{"formula": "Cd2ZnO3 (01-12)", "sg": "P-3m1", "xc": "HSE06, as a correction to r2SCAN+rVV10", "HSE06 ionisation potential (IP) [eV]": 5.57, "HSE06 electron affinity of the most stable surface [eV]": 4.21}